{"compound": "Li3HgN", "space_group": "Pm-3m", "method": "r²SCAN", "magnetic moment [μB per atom]": 0.00}